Calculated properties

When ZrSnHf$_2$Si$_4$O$_{16}$ (space group Immm, orthorhombic) (-3.6% isotropic strain within the (001) plane) is calculated with GGA-PBE, the calculated smallest direct gap is 2.388 eV.
When W$_2$S$_3$Se (space group P$\bar{3}$m1, trigonal) (P$\bar{3}$m1 chemical order, 5% hetero-pairs) is calculated with GFN1-xTB (tight binding) (remark: doubtful: it relaxed to a cell whose proportions differ from the given one's by over 8%), the V/N is 17.5 Å^3/atom.